Computed values

r2SCAN+SOC gives a neutral palladium vacancy in PdAu₃Ag₅Sn₃ in P3m1 (supercell of 48 atoms) a N(E) within ~0.4 eV of E_F of 0.331 states/eV per atom. DFT (PBEsol) predicts that Fe in I4/mmm has a cell parameter a of 2.409 angstrom and a lattice parameter c of 3.400 angstrom. DFT (r2SCAN) gives a substitutional thallium impurity at the rubidium site in Rb₂LiInF₆ in Fm-3m (1/8 substitution) a cell parameter a of 8.382 angstrom, an average distance from the impurity site to the 12 nearest atoms of 2.972 angstrom and an atomic volume change ΔΩ/Ω_0 of 0.034 %. DFT (LDA) predicts that a substitutional cadmium impurity at the indium site (site 2 of 3) in MgLa₂Zn₃In₄ in C222 (1/12 substitution) (remark: doubtful: it includes the strain energy of another functional's geometry) has a substitution energy E_sub of 0.20 eV. r2SCAN+SOC gives PdAu₂In in P4/mmm a N(E) within ~0.4 eV of E_F of 0.392 states/eV per atom. DFT (r2SCAN) gives Heusler MnPd₂Sn(1 1 0) (6.7 Å thick) (remark: doubtful) a spin polarization around the Fermi energy of -9.61 %. r2SCAN+rVV10 predicts that the (11-20) surface of LiRaFeF6 in P312 (5.3 Å film) has a highest spin moment of any atom of 4.089 μ_B. DFT (PBEsol) predicts that a neutral Au vacancy in CsAgAu2Se2 in C2/m (36-atom cell, from the pure elements) has an energy of formation of 1.02 eV. DFT (PBEsol) gives a neutral aluminum vacancy (site 2 of 4) in Ga₂Al₄P₃As₃ in Pm (24-atom simulation cell, with respect to the elemental phases) an energy of formation of 3.90 eV. BLYP gives YScCu in P4/nmm a N(E) within ~0.4 eV of E_F of 1.155 states/eV per atom. rVV10 predicts that ZrSSe in P2/m has a m_h* (harmonic average over directions) of 0.520 m_0. DFT (r2SCAN) gives Ta₂W₃(0001) in R-3m (13.9 Å thick) an average nearest-neighbour interatomic distance of 2.683 angstrom, a film thickness measured between the outermost atomic centers of 12.52 angstrom and a closest atom–atom distance of 2.530 angstrom. DFT (PBEsol) predicts that Ag2Cu3Al8 in Cmmm has a N(E) within ~0.4 eV of E_F of 0.254 states/eV per atom. r2SCAN+D3(BJ) predicts that the (001) surface of Ti2NbGe6 in C222 (6.7 Å film) has a surface energy per unit area of 2.02 J m-2. r2SCAN+D3(BJ) predicts that ThOI2 in R3m has a cell parameter a of 4.034 angstrom and a lattice parameter c of 24.64 angstrom. hybrid DFT (HSE06) predicts that CsRbTe₃(1 1 0) in Cmc2₁ (20.5 Å thick) has a calculated lowest direct bandgap of 1.452 eV. hybrid DFT (HSE06) gives a substitutional vanadium impurity at the molybdenum site (next to 4 S and 2 Te) in a sheet of Mo₂S₃Te (1/12 substitution) a calculated maximum bandgap in the neighbourhood of the Fermi energy of 1.046 eV, a cell spin magnetic moment of 1 μ_B and a highest spin moment of any atom of 0.470 μ_B. DFT (LDA) gives a substitutional hafnium impurity at the zirconium site in ZrNiAl in P-62m (1/9 substitution) a N(E) within ~0.4 eV of E_F of 0.567 states/eV per atom. hybrid DFT (HSE06) gives ZnSiP₂ in C2 an elastic Debye temperature θ_D of 508.6 K. Measurements on ZnSiP2 (chalcopyrite, I-42d) find a Debye temperature of 445 K (calorimetric, 0 K value, low-temperature specific heat). DFT (LDA) gives Zn₂In₄Se₅S₃ in Pm (remark: doubtful: it includes the strain energy of another functional's geometry) a mixing enthalpy with respect to R3m ZnIn₂S₄ and R3m ZnIn₂Se₄ of 0.144 meV atom⁻¹. r2SCAN+D3(BJ) gives Cd substituting for Al (next to 1 Al and 3 Te) in GaAl2Te3 in C2/m (1 in 12) a cell parameter a of 17.94 angstrom, a cell parameter along the b axis of 4.109 angstrom, a lattice parameter c of 10.70 angstrom, an average distance from the impurity site to the 4 nearest atoms of 2.803 angstrom and an atomic volume change ΔΩ/Ω_0 of 0.432 %. M06-SX gives a neutral Li-on-Ru antisite in LiSc2RuO6 in P21/c (40-atom cell) (remark: not the ground state) a calculated maximum bandgap in the neighbourhood of the Fermi energy of 0.686 eV, a calculated energy separation between the highest filled and lowest empty states of 0.686 eV, a cell spin magnetic moment of 5 μ_B and a highest spin moment of any atom of 1.512 μ_B. DFT (LDA) gives TiMn₂Al in Fm-3m a magnetization M of 0.72 Bohr magnetons per atom. hybrid DFT (HSE06) gives a neutral Al vacancy (site 1 of 8) in Al8PAs5Sb2 in Cm (32-atom cell) (remark: doubtful: the moment doesn't fit the electron count, so bands are partly filled on this k-mesh) a calculated maximum bandgap in the neighbourhood of the Fermi energy of 0.780 eV, a calculated energy separation between the highest filled and lowest empty states of 0.000 eV, a cell spin magnetic moment of 1.5 μ_B and a highest spin moment of any atom of 0.235 μ_B.